First-principles data

When a (11-1)-oriented surface of wolframite-type VInO4 is calculated with r2SCAN+rVV10, the surface energy is 1.02 J/m2. We ran r²SCAN on a (203)-oriented surface of tetragonal ReAuN2 (P4_2/mmc) and found that its surface energy is 0.46 J/m2. When a (21-30)-oriented surface of hexagonal Fe3ScSi2 (P6/mmm) is calculated with r²SCAN, the surface energy is 2.34 J/m2. We ran r2SCAN+rVV10 on a (331)-oriented surface of γ-CuI (F-43m) and found that its surface energy is 0.30 J/m2. We ran r²SCAN on the (001) surface of RbV4O10 (Immm) and found that its surface energy is 0.11 J/m2. When the (210) surface of ScCoRhGa (F-43m) is calculated with r²SCAN, the surface energy is 1.94 J/m2. When a (10-10)-oriented surface of trigonal GaInTeO6 (P-31c) is calculated with r²SCAN, the surface energy is 1.28 J/m2. When the (112) surface of Sr4AcAsSe4 (I4/mmm) is calculated with r2SCAN+rVV10, the surface energy is 0.67 J/m2. When a (010)-oriented surface of triclinic Mo3Li2Se4 (P1) is calculated with r²SCAN (remark: may be polar), the surface energy is 0.50 J/m2. When a (210)-oriented surface of cubic WAgO3 (Pm-3m) is calculated with r²SCAN, the surface energy is 1.01 J/m2. When a (100)-oriented surface of tetragonal Rh2YbGe2 (P4/nmm) is calculated with PBEsol, the surface energy is 1.39 J/m2. When a (10-10)-oriented surface of trigonal Re2W3Ta2Sc2 (P-3m1) is calculated with r2SCAN+rVV10, the surface energy is 3.06 J/m2.